[r2SCAN on r2SCAN+rVV10 geometries] amorphous-phase Al₂O₃, reaction Al-O + HCl → Al-Cl + H-O of one molecule with one Al-O bond, one bond chosen as representative, 1.79 Å long, coordination 4 O at the attacked Al and 3 Al at the leaving O, angles to the bond at that O 125° and 134° (remark: the same calculation in r2SCAN+rVV10 missed its lab check on reaction energies; a learned potential made the glass; other bonds change too; the search is unsure in glasses with a metal; the molecule falls apart with no barrier): ΔE_rxn (vs. free molecule + empty glass, negative = favourable) = 2.50 eV
[RPBE//r2SCAN+rVV10] Si(100) 2×1 with both atoms of every dimer bearing one H, and Cl in place of 5.1 H per nm², reaction H(surface) + 1/2 Cl2(g) → Cl(surface) + 1/2 H2(g), surface unit cell of 1.18 nm² (remark: r2SCAN+rVV10 missed its lab check on metals): ΔEr averaged over coverage from 0 to this value = -1.50 eV